Computed values

At the SevenNet-l3i5 (machine-learned potential) level, orthorhombic Cr2 Lu1 O8 Y1 [Pmma] (superlattice period 2 + 2) shows a volume per atom of 13.3 A^3/atom.
At the vdW-DF level, monoclinic C1 Co1 Fe1 [P2/m] (superlattice period 1 + 1) (remark: doubtful: it includes the strain energy of another functional's geometry) shows a formation enthalpy of 0.15 eV atom⁻¹.
According to MACE-MPA-0 (machine-learned potential), cubic Ta1 W2 [Fd-3m] has a volume per atom of 17.4 A^3/atom.
According to GGA-PBEsol, tetragonal barium hydride iodide (BaHI) [P4/nmm] has a CBM effective mass of 0.46 m_e.
At the LAK level, tetragonal Al2 Mn1 Pd1 [P4/mmm] shows a net spin moment of 0.81 Bohr magnetons per atom.
At the HSE03 level, trigonal Pb1 Sn1 Ti6 [P-3] (superlattice period 3 + 3) shows a computed VBM–CBM gap of 0.00 eV.
According to HSE12, monoclinic ordered TaTeSe1.5S1.5 [Pm] (superlattice period 1 + 1) has a computed VBM–CBM gap of 0.00 eV.
According to HSE06+D3, an isolated sheet of Mg1 O6 Si2 Sn1 (remark: doubtful) has an electron affinity (EA) of 0.68 eV.
According to HSE, orthorhombic ordered BaZn2Si1.5Ge0.5 [Amm2] has a formation enthalpy of -0.35 eV atom⁻¹.
At the HSE level, monoclinic Al1 B1 Mn1 [C2/m] shows a computed VBM–CBM gap of 0.70 eV.
At the HSEsol level, hexagonal Ga1 Mg1 Ti1 [P63/mmc] shows a volume per atom of 16.5 A^3/atom.
According to r²SCAN, Sr2MgH6 [P-3m1] (remark: doubtful) has a mh* (harmonic average over directions) of 0.555 m_e.
At the r²SCAN level, TaMoCu3Ni3 [P-6m2] (1 + 1 superlattice) shows a D(E) averaged from about 0.4 eV below to about 0.4 eV above EF of 1.009 states/eV per atom.
According to LDA, orthorhombic C2 Nb1 W1 [Pmm2] (superlattice period 1 + 1) has a computed VBM–CBM gap of 0.00 eV.
According to MS-PBEl, orthorhombic Al1 Co2 Cu1 Ga1 Ti1 [Pmm2] (superlattice period 1 + 1) has a D(E) averaged from about 0.4 eV below to about 0.4 eV above EF of 0.570 states/eV per atom.
At the rMS-RPBEl level, rhombohedral C2 Ta1 Zr1 [R-3m] (superlattice period 2 + 2) shows a D(E) averaged from about 0.4 eV below to about 0.4 eV above EF of 0.255 states/eV per atom.
At the r²SCAN level, HfVNi2Ge2 [Pmm2] (2 + 2 superlattice) shows a volume per atom of 14.3 A^3/atom.
According to EAM (force field), tetragonal Ni1 Pd1 Pt1 Ta1 [P4/nmm] (superlattice period 1 + 1) (remark: doubtful: it relaxed to a cell whose proportions differ from the given one's by over 8%) has a bulk modulus of 207 GPa.
At the SevenNet-l3i5 (machine-learned potential) level, monoclinic Al1 Mg4 Y6 Zn1 [P2/m] (superlattice period 1 + 1) shows a volume per atom of 25.8 A^3/atom.
According to GGA-PBEsol, Hf4WRu [P4/mmm] has a computed VBM–CBM gap of 0.00 eV.
According to RPA@r2SCAN, tetragonal Mn1 Ni1 S2 [P-4m2] has a formation enthalpy of -0.51 eV atom⁻¹.
At the LDA level, 1T-NbSe2 [P-3m1] shows a D(E) averaged from about 0.4 eV below to about 0.4 eV above EF of 0.543 states/eV per atom.
According to GGA-PBEsol, tetragonal Ni2 Si2 Ti1 [I4/mmm] has a volume per atom of 12.6 A^3/atom.
According to r2SCAN+rVV10, monoclinic Bi1 Se3 Sn1 [P21/m] has a formation enthalpy of -0.39 eV atom⁻¹.